Calculated properties

Task: estimate the HSE result for the (11-20) surface of MgYCuP2 (P3m1) (12.0 Å film).
Answer: mean distance to the nearest neighbour 2.500 Å, distance between the film's outermost nuclei 10.21 Å and shortest distance between two atoms 2.347 Å

Q: What does r²SCAN give for the (010) As6 Sc5 Ti1 surface (C2/m) (thickness t = 17.0 Å)?
A: The mean distance to the nearest neighbour is 2.654 Å, the distance between the film's outermost nuclei is 15.48 Å and the shortest distance between two atoms is 2.578 Å.